Calculated properties

| formula | system | method | remark | r(O–O) [Å] | highest harmonic wavenumber of the defect with the host atoms frozen [cm^-1] | mean Bader charge on those oxygen atoms [e] |
|---|---|---|---|---|---|---|
| an interstitial O2 molecule in amorphous InGaZnO4 (cooled at 270 K/ps) | charge -2, as a peroxide ion, with O bonded to Zn at 1.99 Å, Zn at 2.01 Å, and O bonded to In at 2.10 Å, In at 2.22 Å | DFT-r2SCAN | a learned potential made the glass | 1.484 | 854 | -0.70 |
| O interstitial in 10:1:1 (In:Ga:Zn) amorphous In-Ga-Zn oxide | charge 0, as a peroxide ion, with O bonded to In at 2.13 Å, In at 2.20 Å, and O bonded to In at 2.14 Å, In at 2.29 Å, In at 2.47 Å | DFT-r2SCAN | a learned potential made the glass | 1.463 | 925 | -0.70 |
| interstitial O in amorphous In-Zn oxide (In:Zn = 1:1) | charge 0, as a peroxide ion, with O bonded to Zn at 2.08 Å, In at 2.18 Å, and O bonded to Zn at 1.96 Å, In at 2.19 Å, Zn at 2.36 Å | DFT-r2SCAN | a learned potential made the glass | 1.472 | 894 | -0.71 |
| a-In-Zn-O (In:Zn = 2:1) containing an O_i defect | charge 0, as a peroxide ion, with O bonded to Zn at 2.08 Å, In at 2.18 Å, In at 2.44 Å, and O bonded to In at 2.26 Å, In at 2.27 Å | DFT-r2SCAN | a learned potential made the glass | 1.502 | 853 | -0.73 |
| O interstitial in 2:1:1 (In:Ga:Zn) amorphous In-Ga-Zn oxide | charge 0, as a peroxide ion, with O bonded to In at 2.18 Å, Ga at 2.19 Å, In at 2.24 Å, and O bonded to In at 2.11 Å | DFT-r2SCAN | a learned potential made the glass | 1.469 | 910 | -0.70 |
| a-In-Ga-O (In:Ga = 1:5) containing an O_i defect | charge 0, as a peroxide ion, with O bonded to Ga at 1.88 Å, In at 2.13 Å, and O bonded to Ga at 1.96 Å, Ga at 1.98 Å | DFT-r2SCAN | a learned potential made the glass | 1.448 | 944 | -0.70 |
| O interstitial in 1:2:1 (In:Ga:Zn) amorphous In-Ga-Zn oxide | charge 0, as a peroxide ion, with O bonded to Zn at 2.00 Å, Zn at 2.03 Å, Zn at 2.14 Å, and O bonded to Ga at 2.03 Å | DFT-r2SCAN | a learned potential made the glass | 1.497 | 857 | -0.72 |
| interstitial O2 molecule in amorphous In-Ga-Zn oxide (In:Ga:Zn = 2:3:1) | q = 0, molecular O2 (S = 1), no metal–O bonds | DFT-r2SCAN | a learned potential made the glass | 1.204 | 1596 | -0.05 |
| interstitial O in non-crystalline In2O3 | charge 0, as a peroxide ion, with O bonded to In at 2.22 Å, In at 2.28 Å, In at 2.34 Å, and O bonded to In at 2.15 Å, In at 2.51 Å | DFT-r2SCAN | a learned potential made the glass | 1.474 | 888 | -0.71 |
| O interstitial in 1:1:4 (In:Ga:Zn) amorphous In-Ga-Zn oxide | charge 0, as a peroxide ion, with O bonded to Zn at 2.03 Å, Zn at 2.10 Å, Zn at 2.11 Å, and O bonded to Zn at 1.96 Å, In at 2.26 Å | DFT-r2SCAN | a learned potential made the glass | 1.478 | 877 | -0.70 |